TmO2H2Cl (100) surface (P21/m), O termination above H by r2SCAN+rVV10 => surface energy σ 0.54 J m-2
Ga5MgO8 (110) surface (F-43m), half a layer of O termination above half a layer of Ga, half a layer of O and MgGa3O4 by r²SCAN => surface energy σ 0.88 J m-2
CoCuO3 (0001) surface (R-3), Cu termination above 3 O by r2SCAN+U => surface energy σ 1.03 J m-2
CdHgTe2 (11-20) surface (P3m1), CdHgTe2 termination above CdHgTe2 by r2SCAN+rVV10 => surface energy σ 0.28 J m-2
AuSrBaO3 (001) surface (C2/m), Ba termination above O by r²SCAN => surface energy σ 0.79 J m-2
double perovskite WNiCa2O6 (10-1) surface, O termination above O by r2SCAN+U => surface energy σ 1.27 J m-2
ZnAg2 (001) surface (I4/mmm), Ag termination above Zn by r²SCAN => surface energy σ 0.98 J m-2
TcP3 (011) surface (Pnma), P termination above TcP2 by r²SCAN => surface energy σ 1.28 J m-2
Co2ErB2 (001) surface (I4/mmm), half a layer of Er termination above B by r²SCAN => surface energy σ 2.20 J m-2
Cu3TeS3Cl (11-20) surface (R3m), half a layer of S termination above Cu by r²SCAN => surface energy σ 0.41 J m-2
alpha-Pd3Mg (101) surface, half a layer of Pd termination above Mg, Pd and Pd by r²SCAN => surface energy σ 1.66 J m-2
Fe3Al8 (C2/c), (001) surface, ending in Al over Fe, Al and Al by r²SCAN => surface energy σ 1.72 J m-2